With r2SCAN+SOC, we obtain for NbV3Ta3 (space group R-3) a density of states within about 0.4 eV of the Fermi level of 1.491 states/eV per atom.

With HISS, we obtain for the (100) surface of Ca2AgCu2 (space group C2/c) (14.2 Å film) (remark: doubtful: it includes the strain energy of another functional's geometry) a surface energy of 0.72 J/m².

Calculations on the InAg4 (10-11) surface (space group R-3m) (d_slab = 10.3 Å) with r²SCAN yield a mean distance to the nearest neighbour of 2.836 Å, a distance between the film's outermost nuclei of 8.915 Å and a shortest distance between two atoms of 2.817 Å.

With r²SCAN, we obtain for the neutral point defect V_Fe (site 2 of 4) in GaFe8Hf3 (space group Cm) (36-atom supercell) a mean outward shift of the defect site's first shell of neighbours of -0.051 Å and a largest shift of a host atom of 0.071 Å.

Calculations on the point defect Au_Al (site 5 of 5) in Al3Ti (space group I4/mmm) (dopant: Au, 2.08%) with HLE17 yield a density of states within about 0.4 eV of the Fermi level of 0.455 states/eV per atom.

Calculations on the ZnRhSr (110) surface (space group Pnma) (d_slab = 7.7 Å) with PET-OMat-S (machine-learned potential) yield a surface energy of 0.83 J/m².

Calculations on SnHg2GeAs2P2 (space group C2) with MACE-MPA-0+D3(BJ) (machine-learned potential) yield an energy of formation of 0.07 eV per atom.

With HSE, we obtain for the neutral point defect V_Ga (site 2 of 5) in Ga5InAs4Sb2 (space group P3m1) (36-atom supercell, referenced to the pure elements) (remark: doubtful: it includes the strain energy of another functional's geometry) a defect formation energy of 2.59 eV.

Calculations on the point defect S_Br in NpCs2Br6 (space group Fm-3m) (site fraction 1/24) with vdW-DF2 (remark: not the ground state) yield a computed widest gap near the Fermi level of 0.245 eV and a computed gap between filled and empty levels of 0.216 eV.

With BEEF-vdW, we obtain for the neutral point defect Ag_Mg in Ga3Ag3Mg (space group R-3) (28-atom supercell) a density of states within about 0.4 eV of the Fermi level of 0.250 states/eV per atom.

With HSE, we obtain for the Zn2Hg2CdSe5 (100) surface (space group I-4m2) (d_slab = 8.3 Å) a computed band gap of 1.74 eV.

Calculations on Hg4CdZnSe2Te4 (space group C2) with PET-OMAD-S (machine-learned potential) (remark: doubtful: it relaxed to a cell whose proportions differ from the given one's by over 8%) yield a bulk modulus of 29 GPa.

Calculations on the neutral point defect Zn_La in ZnAg2La (space group R-3m) (32-atom supercell, referenced to the pure elements) with HSE (remark: doubtful: it includes the strain energy of another functional's geometry) yield a defect formation energy of 1.73 eV.

Calculations on the Ni5Mg (010) surface (space group Cmmm) (d_slab = 10.7 Å) with r2SCAN+rVV10 yield a surface energy of 2.85 J/m².

With r²SCAN, we obtain for the neutral point defect Ta_Zr in TaZr4N4 (space group I4/m) (36-atom supercell, referenced to the pure elements) a defect formation energy of 1.48 eV.

Calculations on the (100) surface of CdSbP (space group C2) (8.8 Å film) with PET-OMAD-S (machine-learned potential) yield a surface energy of 0.51 J/m².